[LAK with a full core hole on r²SCAN geometries] amorphous InGaZnO4 (cooled at 270 K/ps), O atom (neighbours Ga at 2.01 Å (which has 5 O), In at 2.11 Å (5 O), In at 2.17 Å (6 O); 2.05 Å from the defect) at an O vacancy (charge +2; the missing O was bonded to 3 In and 1 Ga; nearest metals In at 2.0 Å, In at 2.2 Å, Ga at 2.8 Å, In at 2.8 Å and In at 3.5 Å) (remark: such values missed their lab check; a learned potential made the glass; the structure isn't a minimum in HSE06; includes a lasting rearrangement of the glass): O K-edge NEXAFS onset shift referenced to the same atom without the defect = -0.71 eV, O K-edge XANES centroid shift (same atom, with defect minus without) = -0.18 eV